Ta3ZrTi2N6 (space group P4/mmm, no. 123) by DFT-HSE06 → V/N 10.4 Å3/atom